| compound | case | method | remark | quadrupole coupling C_Q of ¹¹⁵In [MHz] |
|---|---|---|---|---|
| amorphous InGaZnO4 of low density (5.24 g/cm³) | In atom (bonded to 5 O; to 6 O without the defect; 3.59 Å from the defect) at an O vacancy holding one H (charge +1; as H on metal; the missing O was bonded to 2 Ga and 1 Zn; nearest metals Ga at 1.8 Å, Ga at 2.1 Å, Zn at 2.7 Å, In at 3.6 Å and In at 3.9 Å) | HSE06 on r2SCAN geometries | such values missed their lab check, which had only other elements; a learned potential made the glass | -326 |